{"formula": "α-aluminum(III) oxide", "case": "Y at the Al position next to Y at the Al position, charge +1, spin 1/2, about C1 symmetry, nucleus: O with 3 Al at 1.88 to 2.01 Å and 1 Y at 2.51 Å, with the most spin", "xc": "r2SCAN on HSE06 geometries", "nuclear quadrupole coupling constant of ¹⁷O [MHz]": -8.06, "site spin magnetisation (Voronoi-cell integration) [electrons]": 0.515}
{"formula": "wurtzite zinc monoxide", "case": "Ag at the Zn position next to an O vacancy, charge +2, spin 1/2, about Cs symmetry, nucleus: O with 4 Zn at 1.96 to 1.97 Å, 5.19 Å from the atom with the most spin", "xc": "r2SCAN on HSE06 geometries", "nuclear quadrupole coupling constant of ¹⁷O [MHz]": -0.70, "site spin magnetisation (Voronoi-cell integration) [electrons]": 0.016}